First-principles data

ZnSc2CrO6 in P-1
functional: r2SCAN+U
ρ: 4.56 g/cm3
energy relative to competing phases: 70 meV atom⁻¹

C3MnTh2Y in #123
functional: r²SCAN
incompressibility: 118 GPa